Simulation summary

We ran r2SCAN+rVV10 on C10H6F4O4 in P2_1/c and found that its hydrostatic pressure coefficient of the energy gap is -143 meV/GPa, its computed band gap volume deformation potential is 1.98 eV, its computed volume deformation potential of the minimum direct band gap is 1.66 eV and its incompressibility K is 13.8 GPa.

We ran r2SCAN on BiMoO4F in C2/m and found that its hydrostatic pressure coefficient of the energy gap is -137 meV/GPa, its computed band gap volume deformation potential is 5.66 eV, its computed volume deformation potential of the minimum direct band gap is 4.97 eV and its incompressibility K is 41.3 GPa.

When Zn2SiO4 (zinc orthosilicate) in I-42m is calculated with r2SCAN, the hydrostatic pressure coefficient of the energy gap is 32.2 meV/GPa, the computed band gap volume deformation potential is -3.65 eV, the computed volume deformation potential of the minimum direct band gap is -3.49 eV and the incompressibility K is 113 GPa.

We ran r2SCAN+rVV10 on RbAg3HfS4 in P-43m and found that its hydrostatic pressure coefficient of the energy gap is 28.9 meV/GPa, its computed band gap volume deformation potential is -1.06 eV, its computed volume deformation potential of the minimum direct band gap is -0.22 eV and its incompressibility K is 36.6 GPa.

We ran r2SCAN on YSeF (yttrium selenide fluoride) in Cmcm and found that its hydrostatic pressure coefficient of the energy gap is -51.7 meV/GPa, its computed band gap volume deformation potential is 2.84 eV, its computed volume deformation potential of the minimum direct band gap is -0.89 eV and its incompressibility K is 55.0 GPa.

When Ba7Rh(BO3)6 in R-3 is calculated with r2SCAN, the hydrostatic pressure coefficient of the energy gap is -3.5 meV/GPa, the computed band gap volume deformation potential is 0.24 eV, the computed volume deformation potential of the minimum direct band gap is 0.09 eV and the incompressibility K is 69.2 GPa.

When C12H10Li2O6 in C2/c is calculated with r2SCAN+rVV10, the hydrostatic pressure coefficient of the energy gap is -66.2 meV/GPa, the computed band gap volume deformation potential is 1.55 eV, the computed volume deformation potential of the minimum direct band gap is 1.55 eV and the incompressibility K is 23.4 GPa.

When Ba3Y2Cu2PtO10 in C2/m is calculated with r2SCAN, the hydrostatic pressure coefficient of the energy gap is 2.0 meV/GPa, the computed band gap volume deformation potential is -0.23 eV, the computed volume deformation potential of the minimum direct band gap is -0.05 eV, the relative change in magnetic moment per unit volumetric strain, (dM/M)/(dV/V) is 0.06 and the incompressibility K is 114 GPa.

When Li3CrO4 (lithium chromate(V)) in P2_12_12_1 is calculated with r2SCAN+U, the hydrostatic pressure coefficient of the energy gap is -1.4 meV/GPa, the computed band gap volume deformation potential is 0.09 eV, the computed volume deformation potential of the minimum direct band gap is 0.27 eV, the relative change in magnetic moment per unit volumetric strain, (dM/M)/(dV/V) is 0.11 and the incompressibility K is 65.4 GPa.

We ran r2SCAN+rVV10 on C12H20CuN12Na2O18 in P-1 and found that its hydrostatic pressure coefficient of the energy gap is -21.6 meV/GPa, its computed band gap volume deformation potential is 0.56 eV, its computed volume deformation potential of the minimum direct band gap is -1.64 eV and its incompressibility K is 26.2 GPa.

We ran r2SCAN+U on TiVO4 in P2/c and found that its hydrostatic pressure coefficient of the energy gap is -5.9 meV/GPa, its computed band gap volume deformation potential is 1.40 eV, its computed volume deformation potential of the minimum direct band gap is 0.63 eV, its relative change in magnetic moment per unit volumetric strain, (dM/M)/(dV/V) is 0.60 and its incompressibility K is 238 GPa.

We ran r2SCAN+rVV10 on CrMo2Se2S4 in R3m and found that its hydrostatic pressure coefficient of the energy gap is -42.2 meV/GPa, its computed band gap volume deformation potential is 1.58 eV, its computed volume deformation potential of the minimum direct band gap is -0.73 eV, its relative change in magnetic moment per unit volumetric strain, (dM/M)/(dV/V) is 0.66 and its incompressibility K is 37.4 GPa.

We ran r2SCAN on La3AgSnS7 in P63 and found that its hydrostatic pressure coefficient of the energy gap is -0.5 meV/GPa, its computed band gap volume deformation potential is 0.03 eV, its computed volume deformation potential of the minimum direct band gap is 0.07 eV and its incompressibility K is 60.6 GPa.

We ran r2SCAN+U on Y2CoCrO6 in P2_1/c and found that its hydrostatic pressure coefficient of the energy gap is 5.7 meV/GPa, its computed band gap volume deformation potential is -1.16 eV, its computed volume deformation potential of the minimum direct band gap is -0.89 eV, its relative change in magnetic moment per unit volumetric strain, (dM/M)/(dV/V) is 1.00 and its incompressibility K is 203 GPa.

We ran r2SCAN+rVV10 on Ca5BiP2 in I4/mcm and found that its hydrostatic pressure coefficient of the energy gap is 40.8 meV/GPa, its computed band gap volume deformation potential is -1.79 eV, its computed volume deformation potential of the minimum direct band gap is -0.26 eV, its relative change in magnetic moment per unit volumetric strain, (dM/M)/(dV/V) is 0.00 and its incompressibility K is 43.8 GPa.

We ran r2SCAN+rVV10 on C18H17NO in P-1 and found that its hydrostatic pressure coefficient of the energy gap is -75.0 meV/GPa, its computed band gap volume deformation potential is 0.93 eV, its computed volume deformation potential of the minimum direct band gap is 0.75 eV and its incompressibility K is 12.4 GPa.